First-principles data

At the r²SCAN+rVV10 level, C3H12GaP (P21/m) shows a phosphorus 3p occupation number per atom of 2.8, a hydrogen 1s occupation number per atom of 0.8 and a centre of gravity of the occupied H 1s states with respect to the top of the valence band of -3.49 eV.
At the r²SCAN+rVV10 level, Y3HfBi5 (P63/mcm) shows an yttrium 4d occupation number per atom of 2.0, a hafnium 5d occupation number per atom of 3.1, a centroid of the occupied Hf 5d PDOS (E<sub>F</sub> = 0) of -2.33 eV, a bismuth 6s occupation number per atom of 1.7, a centroid of the occupied Bi 6s PDOS (E<sub>F</sub> = 0) of -11.15 eV and a bismuth 6p occupation number per atom of 3.6.
At the r²SCAN level, BaF<sub>4</sub>Sn (Amm2, No. 38) shows a fluorine 2p occupation number per atom of 5.7 and a centre of gravity of the occupied F 2p states with respect to the top of the valence band of -3.91 eV.
At the r²SCAN level, Ca2Pd4AuGa3 (P-4m2) shows a palladium 4d occupation number per atom of 9.4, a centroid of the occupied Pd 4d PDOS (E<sub>F</sub> = 0) of -3.31 eV, a gold 5d occupation number per atom of 9.7, a centroid of the occupied Au 5d PDOS (E<sub>F</sub> = 0) of -4.67 eV, a gallium 4s occupation number per atom of 1.4 and a centroid of the occupied Ga 4s PDOS (E<sub>F</sub> = 0) of -6.48 eV.
According to r²SCAN+rVV10, C<sub>10</sub>H<sub>11</sub>Br<sub>2</sub>CuNO<sub>5</sub>S (P-1, No. 2) has a nitrogen 2p occupation number per atom of 3.5, a centre of gravity of the occupied N 2p states with respect to the top of the valence band of -5.18 eV, a hydrogen 1s occupation number per atom of 0.6, a centre of gravity of the occupied H 1s states with respect to the top of the valence band of -5.95 eV, a copper 3d occupation number per atom of 9.2 and a centre of gravity of the occupied Cu 3d states with respect to the top of the valence band of -2.54 eV.
According to r²SCAN, In<sub>8</sub>Ni<sub>7</sub>Pr<sub>4</sub> (Cmmm, No. 65) has a praseodymium 5d occupation number per atom of 2.3, a centroid of the occupied Pr 5d PDOS (E<sub>F</sub> = 0) of -2.31 eV, a nickel 3d occupation number per atom of 8.9, a centroid of the occupied Ni 3d PDOS (E<sub>F</sub> = 0) of -1.73 eV, an indium 5s occupation number per atom of 1.1 and a centroid of the occupied In 5s PDOS (E<sub>F</sub> = 0) of -5.92 eV.
According to r²SCAN+rVV10, Cl<sub>2</sub>O<sub>4</sub>Rb<sub>5</sub>Sb (Amm2, No. 38) has an oxygen 2p occupation number per atom of 5.2, a centre of gravity of the occupied O 2p states with respect to the top of the valence band of -1.00 eV, a chlorine 3p occupation number per atom of 5.8 and a centre of gravity of the occupied Cl 3p states with respect to the top of the valence band of -1.02 eV.
At the r²SCAN level, Zr3TiAs2 (Immm) shows an arsenic 4p occupation number per atom of 3.8 and a centroid of the occupied As 4p PDOS (E<sub>F</sub> = 0) of -4.24 eV.
According to r²SCAN, F<sub>6</sub>Sn<sub>2</sub>Sr (C2/c, No. 15) has a tin 5s occupation number per atom of 1.6, a centre of gravity of the occupied Sn 5s states with respect to the top of the valence band of -3.34 eV, a tin 5p occupation number per atom of 0.9, a centre of gravity of the occupied Sn 5p states with respect to the top of the valence band of -3.34 eV, a fluorine 2p occupation number per atom of 5.7 and a centre of gravity of the occupied F 2p states with respect to the top of the valence band of -4.03 eV.
According to r²SCAN, Ba<sub>4</sub>N<sub>4</sub>Ti (P-1, No. 2) has a barium 5p occupation number per atom of 5.9, a centre of gravity of the occupied Ba 5p states with respect to the top of the valence band of -12.81 eV, a titanium 3d occupation number per atom of 2.5, a centre of gravity of the occupied Ti 3d states with respect to the top of the valence band of -1.84 eV, a nitrogen 2p occupation number per atom of 4.5 and a centre of gravity of the occupied N 2p states with respect to the top of the valence band of -1.46 eV.
According to r²SCAN+U, Cs7Ni4F15 (P21/c) has a cesium 5p occupation number per atom of 5.9, a centre of gravity of the occupied Cs 5p states with respect to the top of the valence band of -5.77 eV, a nickel 3d occupation number per atom of 8.2, a centre of gravity of the occupied Ni 3d states with respect to the top of the valence band of -1.59 eV, a fluorine 2p occupation number per atom of 5.8 and a centre of gravity of the occupied F 2p states with respect to the top of the valence band of -2.21 eV.
At the r²SCAN level, GdV2Al20 (Fd-3m) shows a gadolinium 5d occupation number per atom of 2.6, a centroid of the occupied Gd 5d PDOS (E<sub>F</sub> = 0) of -3.13 eV, a gadolinium 4f occupation number per atom of 7.1, a centroid of the occupied Gd 4f PDOS (E<sub>F</sub> = 0) of -5.30 eV, a vanadium 3d occupation number per atom of 4.3 and a centroid of the occupied V 3d PDOS (E<sub>F</sub> = 0) of -2.14 eV.